We ran r2SCAN+D3(BJ)-ATM on trigonal K$_5$P$_2$Rb in No. 156 and found that its atomic volume is 34.9 Å3/atom.
When RbNpCuS3 in Cmcm is calculated with PBEsol+SOC, the density of states within about 0.4 eV of the Fermi energy is 0.852 states/eV per atom, the maximum local spin moment is 2.782 μ_B and the maximum on-site orbital magnetic moment (absolute value) is 2.969 μ_B.
We ran DFT (r2SCAN) on a neutral Se vacancy (site 1 of 2) in hexagonal scandium monoselenide (ScSe) in No. 194 (32-atom cell) and found that its density of states within about 0.4 eV of the Fermi energy is 0.556 states/eV per atom.
When an O dopant on a N site in orthorhombic AsGaInN in No. 26 (1 in 8) is calculated with DFT (r2SCAN), the substitutional energy is -2.06 eV.